| crystal | space group | system | theory | result |
|---|---|---|---|---|
| Li7Si2O6(AsO4) | Cm | compare: mixture | BEEF-vdW | formation energy in BEEF-vdW -2.318 eV per atom; spread of the formation energy over BEEF-vdW's ensemble 0.214 eV per atom; spread of the energy above the mixture of its competing phases 3 meV per atom; share of the ensemble in which it lies below the mixture of its competing phases 0.0 % |
| lithium barium cadmium arsenide (Li₂BaCdAs₂) | P3m1 | compare: mixture | BEEF-vdW | formation energy in BEEF-vdW -0.783 eV per atom; spread of the formation energy over BEEF-vdW's ensemble 0.124 eV per atom; spread of the energy above the mixture of its competing phases 15 meV per atom; share of the ensemble in which it lies below the mixture of its competing phases 60 % |
| D019 Ir₃Mo | - | compare: elements | BEEF-vdW | formation energy in BEEF-vdW -0.335 eV per atom; spread of the formation energy over BEEF-vdW's ensemble 0.045 eV per atom |
| scandium zirconium chloride (ScZr₃Cl₄) | R-3m | compare: mixture | BEEF-vdW | formation energy in BEEF-vdW -1.424 eV per atom; spread of the formation energy over BEEF-vdW's ensemble 0.130 eV per atom; spread of the energy above the mixture of its competing phases 27 meV per atom; share of the ensemble in which it lies below the mixture of its competing phases 1 % |
| Li2NiGe | F-43m | compare: structure | BEEF-vdW | formation energy in BEEF-vdW -0.353 eV per atom; spread of the formation energy over BEEF-vdW's ensemble 0.097 eV per atom; spread of the energy above the lower structure in its try's report 16 meV per atom; share of the ensemble in which it lies below the lower structure in its try's report 25 % |
| tungsten nickel phosphide (WNiP) | P-62m | compare: mixture | BEEF-vdW | formation energy in BEEF-vdW -0.318 eV per atom; spread of the formation energy over BEEF-vdW's ensemble 0.158 eV per atom; spread of the energy above the mixture of its competing phases 90 meV per atom; share of the ensemble in which it lies below the mixture of its competing phases 37 % |
| scandium cobalt hydride (ScCoH₆) | C2/m | compare: mixture | BEEF-vdW | formation energy in BEEF-vdW -0.110 eV per atom; spread of the formation energy over BEEF-vdW's ensemble 0.104 eV per atom; spread of the energy above the mixture of its competing phases 53 meV per atom; share of the ensemble in which it lies below the mixture of its competing phases 1 % |
| barium protactinium oxide (BaPa₂O₆) | P4/mmm | compare: mixture | BEEF-vdW | formation energy in BEEF-vdW -3.536 eV per atom; spread of the formation energy over BEEF-vdW's ensemble 0.308 eV per atom; spread of the energy above the mixture of its competing phases 9 meV per atom; share of the ensemble in which it lies below the mixture of its competing phases 54 % |
| MgY₄Se₃S₄ | Cm | compare: mixture | BEEF-vdW | formation energy in BEEF-vdW -1.919 eV per atom; spread of the formation energy over BEEF-vdW's ensemble 0.175 eV per atom; spread of the energy above the mixture of its competing phases 11 meV per atom; share of the ensemble in which it lies below the mixture of its competing phases 0.0 % |
| V₃CAs | Cmcm | compare: elements | BEEF-vdW | formation energy in BEEF-vdW -0.479 eV per atom; spread of the formation energy over BEEF-vdW's ensemble 0.152 eV per atom |
| vanadium technetium silicide (V₂TcSi) | Ama2 | compare: mixture | BEEF-vdW | formation energy in BEEF-vdW -0.590 eV per atom; spread of the formation energy over BEEF-vdW's ensemble 0.125 eV per atom; spread of the energy above the mixture of its competing phases 2 meV per atom; share of the ensemble in which it lies below the mixture of its competing phases 100 % |
| intermetallic Li₃SmTl₄ | Cmcm | compare: mixture | BEEF-vdW | formation energy in BEEF-vdW -0.198 eV per atom; spread of the formation energy over BEEF-vdW's ensemble 0.118 eV per atom; spread of the energy above the mixture of its competing phases 14 meV per atom; share of the ensemble in which it lies below the mixture of its competing phases 27 % |